Task: estimate the SevenNet-l3i5 (machine-learned potential) result for the Zn(Al) defect (next to 4 P) in orthorhombic In₅Al₂P₆As (Imm2) (1 in 4).
Answer: substitution energy E_sub 0.8 eV

Task: estimate the DFT-PBEsol result for the Pb(Sc) defect in trigonal YScGaN₃ (P3m1) (1 in 4).
Answer: substitution energy E_sub 6.9 eV

Q: What does MACE-MPA-0 (machine-learned potential) give for the Ta(Nb) defect in hexagonal NbWS₂Se₂ (P-6m2) (1 in 4) (remark: doubtful: it includes the strain energy of another functional's geometry)?
A: The substitution energy E_sub is -0.1 eV.

Q: What does DFT (LDA) give for the Cd(Ag) defect in cubic LiAg₂Ga (Fm-3m) (1 in 16) (remark: doubtful: it includes the strain energy of another functional's geometry)?
A: The substitution energy E_sub is 0.2 eV.